Simulation summary

- Cu₄SnSb [C2/m], on the lattice of Au4SnSb: r2SCAN meta-GGA (remark: doubtful: a control may not isolate what it is meant to, or may not be quite as described) electronic density of states near the Fermi level (within about 0.2 eV) 0.426 states/eV per atom, polarization-averaged intraband plasma energy 5.481 eV, directionally averaged resistivity–mean free path product 12.99 10⁻¹⁶ Ω m²
- PbGe₃Si₆ [Imm2]: HSE06 hybrid DFT calculated smallest direct gap 0.338 eV
- AgCu₂AuSn₂ [I4mm]: r2SCAN meta-GGA formation energy from the elements 0.02 eV per atom
- Sr₂CaNi₃Si₆ [C2/m]: DFT (PBEsol) formation energy from the elements -0.61 eV per atom
- ScCu₂ [P6/mmm]: r2SCAN meta-GGA formation energy from the elements -0.20 eV per atom
- HfSn₂Se₆ [C2/m], on the lattice of TiSn2Se6: rVV10 (remark: without LO-TO splitting) top zone-centre optical mode 221 cm^-1
- W3MoS2Se6 [P3m1], -0.75% biaxial strain in the (0001) plane: r2SCAN+D3(BJ) out-of-plane strain normal to (0001) 0.305 %
- MgCd₂F₆ [P3̄1m]: r2SCAN meta-GGA V/N 13.1 Å^3/atom
- BaAgBiSeS2 [Pm]: HSE06 hybrid DFT formation energy from the elements -0.97 eV per atom
- MgZn₂S₃ [P3m1], -0.5% biaxial strain in the (0001) plane: DFT (PBEsol) V/N 20.1 Å^3/atom
- PdSe₆Br₂ [P1̄]: r2SCAN+rVV10 formation energy from the elements -0.24 eV per atom
- K₂H₂S [C2/c]: PBEsol+SOC (remark: without LO-TO splitting) top zone-centre optical mode 3966 cm^-1
- ZrVGa [I4/mmm]: DFT (PBEsol) compression modulus 145 GPa
- Sb₃AsO₄F₄ [P1]: HSE06+D3(BJ) (remark: without LO-TO splitting) top zone-centre optical mode 774 cm^-1
- Sc2Ga [I4/mmm]: PBEsol+SOC electronic density of states near the Fermi level (within about 0.2 eV) 1.000 states/eV per atom, ⟨vF⟩ 2.421 10⁵ m/s
- SrCaTe₂ [R3m]: HSE06+BSE refractive index at λ = 589 nm from the Bethe–Salpeter equation 2.854
- ZrSSe [P21/m]: GW (G0W0 from r2SCAN) calculated smallest direct gap 1.688 eV
- MgV₂O₂F₈ [C2/m]: HSE06+D3(BJ) compression modulus 24 GPa
- NaMoCl6 [R-3]: vdW-DF net magnetic moment μ 0.12 μB per atom
- D03 Cu₃Al: HSE06 hybrid DFT V/N 12.5 Å^3/atom
- MgCdZn₄S₆ [P3m1]: DFT (PBEsol) compression modulus 70 GPa
- SiGeO4 [P1]: MACE-MPA-0 (machine-learned potential) V/N 14.0 Å^3/atom
- Gd₂Cu₂GeSn [P6̄m2]: DFT (PBEsol) calculated energy band gap 0.00 eV
- Ru₂CuAl₃ [Cmmm]: DFT (PBEsol) compression modulus 188 GPa
- Co₂HfSi₂ [I4/mmm]: DFT (PBEsol) electronic density of states near the Fermi level (within about 0.2 eV) 0.509 states/eV per atom, VRH shear modulus G 114.4 GPa, aggregate Young's modulus Y (VRH) 289.9 GPa, elastic stiffness constant C11 327.1 GPa, elastic stiffness constant C12 140.9 GPa, elastic stiffness constant C13 142.8 GPa
- Ni3In2Se2 [R-3m]: r2SCAN meta-GGA softest optical mode frequency at q = 0 (negative if unstable) 75.82 cm^-1
- Cs₂Hg₂Br₂ICl₃ [Pm]: r2SCAN meta-GGA (remark: doubtful) reciprocal of the direction-averaged inverse hole effective mass 1.637 m_e
- Al₄P₂AsSb [P3m1]: r2SCAN meta-GGA formation energy from the elements -0.53 eV per atom
- LiScRhP [F4̄3m]: PET-MAD-S 1.6 (machine-learned potential) compression modulus 128 GPa
- ZrMoNiSi3 [Amm2], on the lattice of ZrHfNiSi3: HSE06 hybrid DFT calculated energy band gap 0.00 eV
- Ba₂ZnSn [Fm3̄m]: DFT (PBEsol) formation energy from the elements -0.44 eV per atom
- Pb₂SnCdSe₄ [Pm]: r2SCAN meta-GGA (remark: without LO-TO splitting) top zone-centre optical mode 193 cm^-1